Crystal & Space group & System & Method & Remark & Result \\
\hline
Hf$_{0.5}$Zr$_{0.5}$O$_2$:(Mg,W) in the polar Pca2₁ phase, on 3.12% and 3.12% of cation sites respectively & - & fully relaxed, one Hf$_{15}$Zr$_{15}$MgWO$_{64}$ special quasirandom structure (SQS), single-domain, x_1 along the long axis and x_3 along P, with P referenced to fluorite & HSE & not checked against measurements & piezoelectric constant d33 -1.9 pm/V; piezoelectric constant d31 -7.2 pm/V; piezoelectric constant d32 -1.7 pm/V; piezoelectric constant d15 -5.4 pm/V; piezoelectric constant d24 6.1 pm/V; piezoelectric constant d33,f of a clamped film (along c) -3.94 pm/V \\
reaction Ir(acac)3* → Ir(acac)2* + acac* on Al/Ir-terminated IrAl(110) & - & acac: acetylacetonate & harmonic transition-state theory on r2SCAN+rVV10//rev-vdW-DF2 & the same calculation in rev-vdW-DF2 missed its lab check on barriers; DFT didn't follow the whole path & log10 of the forward rate constant in s⁻¹ (200 °C) 4.3; log10 of the forward rate constant in s⁻¹ (300 °C) 5.9; log10 of the forward rate constant in s⁻¹ (400 °C) 7.0; log10 of the backward rate constant in s⁻¹ (300 °C, per site at unit coverages) -15.8; log10 of the reaction probability per collision from the gas (300 °C) -2.2 \\
gas-phase dissociative ionization e⁻ + Rh(acac) → Rh + acac⁺ (rearranged) + 2 e⁻ & - & acac: acetylacetonato & r2SCAN-D4//ωB97X-D3(BJ) & not checked against measurements; a ground state's spin is unsure; an atom's spin-orbit lowering may be too small & thermochemical threshold energy at 0 K 11.82 eV \\
B2 ZnRh & - & r2SCAN-relaxed structure & LAK & - & ballistic conductance per area (across the (001) plane) 1.05 ×10¹⁵ S/m²; ballistic conductance per area (across the (110) plane) 1.01 ×10¹⁵ S/m²; ballistic conductance per area (across the (111) plane) 1.01 ×10¹⁵ S/m² \\
amorphous Si3N4 with 4.3 NH2 and 4.3 NH per nm² & - & reaction WCl5 → WCl5* (in which the surface's Si-N bond parts), 1.16 nm² cell & r2SCAN+rVV10 & this method missed its lab check on barriers; its edge-sharing tetrahedra may be unusually reactive; one patch of a glass that a learned potential made; the slab has a lower form & transition-state energy (relative to the separated reactants) -1.05 eV \\
ZrO$_2$:(Sc,Mo) in the polar Pca2₁ phase, on 6.25% and 3.12% of cation sites respectively & - & stress-free, Zr$_{29}$Sc$_2$MoO$_{64}$ SQS supercell, one configuration & r2SCAN+rVV10 & - & mean Bader charge of Sc 2.14 e; mean Bader charge of Zr 2.69 e; mean Bader charge of Mo 2.86 e; mean Bader charge of O -1.33 e \\
Ru(0001)-(2×2)-O surface (0.25 ML, hcp sites) & - & reaction HfCl4 → HfCl3* + Cl* (dissociative adsorption), lateral cell area of 1.01 nm² & r2SCAN+rVV10 & - & zero-point correction to the activation barrier (from the adsorbed state) -0.02 eV; zero-point correction to the transition-state energy (relative to the separated reactants) -0.01 eV; zero-point correction to the adsorption energy before reaction 0.01 eV; zero-point correction to the reaction energy (from the separated reactants to the product) 0.01 eV \\
gas-phase reaction SiI3OCH3 → SiIOCH3 + I2 & - & - & transition-state theory on CCSD(T)//PBE0-D3(BJ) with Lindemann falloff & the same calculation in ωB97M-V missed its lab check on main-group rates & log10 of the rate constant in s⁻¹ (300 °C, in 100 Pa of N2) -14.3 \\
MoOCl$_4$* + Si* -> MoOCl$_3$* + SiCl* step on the Si-terminated tetragonal MoSi$_2$(112) slab & - & - & r2SCAN+rVV10//rev-vdW-DF2 & this method puts whole depositions too far uphill; the surface itself rearranges & reaction energy (each species adsorbed separately) -0.94 eV \\
gaseous TeI4 & - & name: tellurium tetraiodide & ωB97X-D3(BJ) & - & Hirshfeld charge on the Te atom 0.42 e; least positive Hirshfeld charge on one I atom -0.25 e; most positive Hirshfeld charge on one I atom 0.04 e \\
bare TiN(100) & - & C atom (bonded to 3 H and C) of intact adsorbed SiMe3(OEt), coverage 0.86 per nm² & r2SCAN on r2SCAN+rVV10 geometries & - & Bader charge of C (ground state) 0.02 e \\
SF6 adsorbed on chlorinated rutile TiO2(110), with 2.6 terminal Cl and 2.6 bridging Cl per nm² & - & coverage 0.87 per nm², intact & HSE06-D3//r2SCAN+rVV10 & not checked against measurements; depends on the slab's thickness & adsorption energy (negative if bound) -0.45 eV \\
atomic N adsorbed on Si-terminated RhSi(011) (MnP structure type, axes b < a < c) & - & lateral cell area: 1.58 nm² & optB88-vdW//rev-vdW-DF2 & not checked against measurements; the surface itself rearranges; lies above a mixture of thinner and denser layers in rev-vdW-DF2 & mean formation energy per adsorbate (2.5 per nm², against N2(g)) 0.54 eV; mean formation energy per adsorbate (5.1 per nm², against N2(g)) 0.52 eV \\
Ga_W defect 2.2 Å below the W(110) surface & - & - & rev-vdW-DF2 & - & height of Ga above the clean surface's top atoms -2.17 Å; displacement of Ga from the lattice site 0.01 Å; distance from Ga to the nearest W 2.75 Å; Bader charge of Ga 0.02 e; largest displacement of a host atom 0.07 Å \\
H-loss channel forming CF$_3$CO$_2$⁻ in DEA to gaseous CF$_3$COOH & - & parent molecule: trifluoroacetic acid & PBE0-D3(BJ)//ωB97X-D3(BJ) & not checked against measurements & thermochemical threshold energy at 0 K 0.37 eV \\
Al$_2$Cu & No. 140 & interstitial S atom ($\mathrm{S_{i}}$), most favorable position, S 4-fold coordinated by Al & r²SCAN & - & vibrational energy ħω of S in the fixed host (lowest of three modes) 38 meV; vibrational energy ħω of S in the fixed host (middle of three modes) 38 meV; vibrational energy ħω of S in the fixed host (highest of three modes) 39 meV \\
YAG (Al$_5$Y$_3$O$_{12}$) & - & interstitial W atom ($\mathrm{W_{i}}$), μ$_i$ = μ$_i$(pure element) for every species & r2SCAN with HSE06 band edges & a lower state may be missing; an unsure finite-size correction; not checked against measurements & formation energy with Fermi level in mid gap 6.50 eV; most stable charge with Fermi level in mid gap 4 e \\
Al3Sc & Pm-3m & interstitial S, under 1 bar of S2, if no compound forms & PBEsol on rescaled r2SCAN geometries & not checked against measurements & log10 of the solubility in S atoms per host atom (100 °C) -21.3; log10 of the solubility in S atoms per host atom (400 °C) -13.6; log10 of the solubility in S atoms per host atom (800 °C) -10.0 \\
Al & Fm-3m & in compression along [110], other stresses relaxed & GGA-PBEsol & not checked against measurements; in r2SCAN an instability sets in before the peak; the crystal gives way abruptly & ideal compressive strength (first peak of the true stress) 118.5 GPa; engineering compressive strain at the peak stress 25.5 % \\
free-standing (100) slab of polar orthorhombic (Pca21) Hf$_{0.5}$Zr$_{0.5}$O$_2$ with 6 cation layers & - & [001] polar axis, layer-by-layer Hf/Zr ordering, peroxide-type O adsorption on both faces (2 added O per face per 26 Å²) & one-shot HSE06 on r2SCAN+rVV10 orbitals and geometries & not checked against measurements; the k-mesh can miss a band edge & ionisation energy (polarization's positive face) 8.66 eV; ionisation energy (polarization's negative face) 8.81 eV; electron affinity (polarization's positive face) 4.02 eV; electron affinity (polarization's negative face) 4.17 eV; theoretical band gap (counting any surface states) 4.64 eV \\
bare Si(100) slab with p(2×2) dimer buckling & - & C atom (bonded to 3 H and C) of intact adsorbed EtCOOH, surface coverage 0.85 nm⁻² & r2SCAN ΔSCF on r2SCAN+rVV10 geometries & not checked against measurements & core-level C 1s binding-energy shift (relative to C bonded to 3 H and C in gaseous EtCOOH) -1.32 eV; initial-state part of the C 1s shift (relative to C bonded to 3 H and C in gaseous EtCOOH) 0.26 eV; final-state (screening) part of the C 1s shift (relative to C bonded to 3 H and C in gaseous EtCOOH) -1.58 eV \\
the intermediate in the aqueous cleavage of the Si-Si bond of Si(OH)3-SiH3 (a cluster model of silicon) by OH⁻ & - & 4 further explicit waters, etchant at 1 mol/L, associative path; at this point: adduct & ωB97M-V/SMD//B3LYP-D4 & - & Si-Si Wiberg bond order (bond to the leaving group) 0.85; intrinsic atomic orbital charge on the central Si 1.52 e; intrinsic atomic orbital charge on the leaving Si 0.24 e \\
hydroxylated monoclinic HfO$_2$ ($\bar{1}$11) facet with 2.3 terminal OH and 2.3 μ-OH groups per nm² & - & C atom (in C8H13HfO; bonded to H, 2 C and Hf; one of 4 alike) of the adsorbed product of the step O-H* + Hf(MeCp)2Me(OMe) → O-Hf(MeCp)Me(OMe)* + MeCpH, surface coverage 0.76 nm⁻² & HSE06 ΔSCF on r2SCAN+rVV10 geometries & not checked against measurements; the product may have lower forms & core-level C 1s binding-energy shift (relative to C bonded to H, 2 C and Hf in gaseous Hf(MeCp)2Me(OMe), 1.42, 1.42 and 2.50 Å from its heavy neighbours) -0.17 eV \\
second transition structure along the aqueous pathway for H$_3$PO$_4$-facilitated Ge–Si scission by water in SiGe modeled as a Ge(SiH$_3$)(OH)$_2$-SiH$_3$ cluster & - & 3 further explicit waters, etchant at 1 mol/L, direct path with no adduct; at this point: H transfer & ωB97M-V/SMD//B3LYP-D4 & - & intrinsic atomic orbital charge on the central Ge 1.34 e; intrinsic atomic orbital charge on the leaving Si -0.26 e \\